Task: estimate the PET-MAD, by classical dynamics result for Th11Os14Ta4B2O20 (P4/mmm) (temperature: 1200).
Answer: mean linear thermal expansion coefficient from 300 to 1200 K by molecular dynamics with a universal interatomic potential 10.2 ×10⁻⁶ K⁻¹

Q: What does PET-OMat, by classical dynamics give for ThTcCo (Imma) (temperature: 1200)?
A: The mean linear thermal expansion coefficient from 300 to 1200 K by molecular dynamics with a universal interatomic potential is 11.9 ×10⁻⁶ K⁻¹.

Q: What does PET-OMat, by classical dynamics give for LiMg2CoFeS5 (P1) (temperature: 1200)?
A: The mean linear thermal expansion coefficient from 300 to 1200 K by molecular dynamics with a universal interatomic potential is 8.5 ×10⁻⁶ K⁻¹.